DFT results

Q: What does r2SCAN+rVV10 give for a surface Ru atom (bonded to O and 9 Ru, and to S of the adsorbate; 1.1 Å below the adsorbate-free surface's top heavy atom; one of 2 alike) beside reacted SOCl2 (split into OS (on Ru) and 2 × Cl (on Ru)) on Ru(0001), with a quarter layer of O in hcp hollows (2×2) (coverage 0.99 per nm²) (remark: other products may be lower)?
A: The bond length Ru-O is 2.04 Å, the shortest bond length Ru-Ru is 2.60 Å, the longest bond length Ru-Ru is 2.85 Å and the bond length Ru-S (to the adsorbate) is 2.29 Å.